Simulation summary

Sb3AsO6 (010) (Pc) was studied in r2SCAN+rVV10, where its surface energy σ equals 0.5 J m⁻².

ScInSb2B3N3Te6 (P3) was studied in HSE06 with spin-orbit coupling, where its offset of the smallest direct gap above the band gap from the HSE06 hybrid functional with spin-orbit interaction equals 0.40 eV, its HSE06 VBM valley splitting equals 0.000 meV and its Rashba character of the spin texture around the conduction band minimum in HSE06 equals 44 %.

Within r²SCAN, HfTaC2 (R-3m) is found to have an rms Fermi velocity of 8.30 10⁵ m/s, a ħω_p,a of 6.31 eV, a b-axis plasma frequency of 6.31 eV and an ωp,c of 6.66 eV.

Ga3AlGeTe4 (P1) was studied in r2SCANh, where its heat of formation equals -0.4 eV per atom.

ternary skutterudite Ge3Ir2Se3 (10-11) (R-3) was studied in r2SCAN+rVV10, where its work function Φ equals 4.8 eV.

LuCuZn2Te4 (R3m) was studied in r2SCAN+rVV10, where its calculated direct band gap equals 0.94 eV.

HfTi2B6 (R-3m) (element: Hf) was studied in r2SCAN+rVV10, harmonic, where its single-axis r.m.s. atomic displacement √⟨u²⟩ of Hf at T = 298 K (r2SCAN meta-GGA) equals 0.04 angstrom.

CuAl5 (Cmcm) was studied in optB86b-vdW, where its net magnetic moment μ equals 0.0 Bohr magnetons per atom.

Tb4HfAl15 (R-3m) was studied in r²SCAN, where its modulus of rigidity equals 67 GPa and its Young's modulus E equals 161 GPa.

MgMnO3 (Pnma) was studied in r2SCAN+U, where its atomic volume equals 9 Å³/atom.

Within GGA-PBEsol, BaZn(BO3)F (P-6) is found to have a modulus of rigidity of 31 GPa and a Young's modulus E of 84 GPa.

ordered Hf0.75Ti0.25NiGe (P-43m) was studied in r²SCAN, where its modulus of rigidity equals 93 GPa and its Young's modulus E equals 233 GPa.

Within r²SCAN, KV3Mo2O14 (Cm) is found to have a theoretical density of 3.29 g/cm³ and a cohesive energy Ec of 5.59 eV per atom.

Within r²SCAN, the (100) surface of HoScHg (Pnma) is found to have a work function Φ of 2.8 eV.

ordered Ba0.5Ca0.5Tl3 (P4/mmm) was studied in r²SCAN, where its heat of formation equals -0.3 eV per atom.

Zn2(NH2)Br3 (C2) (temperature: 300) was studied in Boltzmann equation in PET-MAD, on a structure that the potential relaxed and DFT didn't, where its avg. phonon linewidth/frequency (300 K, BTE, ML potential) equals 15.10 %.